compound  case  theory  smallest-magnitude principal value of the ⁷Li hyperfine tensor [MHz]  A(⁷Li) principal value (middle in magnitude) [MHz]  ⁷Li A-tensor eigenvalue with the largest absolute value [MHz]
monoclinic gallium(III) oxide  Li–F defect pair (Li_Ga–F_O), charge +1, spin 1, on the Ga site with 4 O at a mean 1.84 Å and the O site with 3 Ga at a mean 1.91 Å, about Cs symmetry, nucleus: Li with 3 O at 1.83 to 1.93 Å and 1 F at 1.88 Å, part of the defect, 1.93 Å from the atom with the most spin  HSE06  -0.60  -2.93  -5.45